{"formula": "CaIn2Te4", "sg": "Cccm, orthorhombic", "case": "tellurium-site bromine (site 2 of 2), substituted fraction x = 1/16", "xc": "PET-OMat-S+D3(BJ) (machine-learned potential)", "substitutional energy [eV]": -1.01}
{"formula": "ε-NTa", "sg": "P-62m, hexagonal", "case": "tantalum-site lithium (6-fold site), substituted fraction x = 1/18", "xc": "HSE", "substitutional energy [eV]": 2.11}
{"formula": "O6Ta3Ti", "sg": "R-3, rhombohedral", "case": "oxygen-site chlorine (4-fold site), substituted fraction x = 1/24", "xc": "GGA-PBEsol", "substitutional energy [eV]": 3.86}
{"formula": "Pt2Si", "sg": "P31m, trigonal", "case": "platinum-site iron (11-fold site), substituted fraction x = 1/18", "xc": "GGA-PBEsol", "substitutional energy [eV]": 0.83}
{"formula": "SZr2", "sg": "P63/mmc, hexagonal", "case": "zirconium-site hafnium, substituted fraction x = 1/16", "xc": "r²SCAN", "substitutional energy [eV]": 0.11}
{"formula": "BaAl", "sg": "R-3m", "case": "Ga substituting for Al, 1 in 14", "xc": "GGA-PBEsol", "substitutional energy [eV]": -0.49}
{"formula": "ordered In0.625Ga0.375Sb", "sg": "P1, triclinic", "case": "gallium-site germanium (site 3 of 3), substituted fraction x = 1/6", "xc": "SCAN+rVV10", "remark": "doubtful: it includes the strain energy of another functional's geometry", "substitutional energy [eV]": 0.88}
{"formula": "Ga6InP7", "sg": "P1, triclinic", "case": "phosphorus-site germanium (site 4 of 4), substituted fraction x = 1/21", "xc": "DFT-LDA", "remark": "doubtful: it includes the strain energy of another functional's geometry", "substitutional energy [eV]": 1.55}
{"formula": "Ge3NiPd3Pt2", "sg": "Pm, monoclinic", "case": "platinum-site zinc (4-fold site), substituted fraction x = 1/8", "xc": "optB88-vdW", "remark": "doubtful: it includes the strain energy of another functional's geometry", "substitutional energy [eV]": 0.78}
{"formula": "Au5BiCu", "sg": "P4/mmm, tetragonal", "case": "bismuth-site germanium, substituted fraction x = 1/4", "xc": "AM05", "remark": "doubtful: it includes the strain energy of another functional's geometry", "substitutional energy [eV]": 0.57}
{"formula": "Co2MgP2", "sg": "I4/mmm, tetragonal", "case": "cobalt-site palladium, substituted fraction x = 1/10", "xc": "r²SCAN", "substitutional energy [eV]": 0.70}
{"formula": "RbSb", "sg": "P21/c, monoclinic", "case": "antimony-site silicon (8-fold site), substituted fraction x = 1/16", "xc": "PET-OMat-S (machine-learned potential)", "substitutional energy [eV]": 1.20}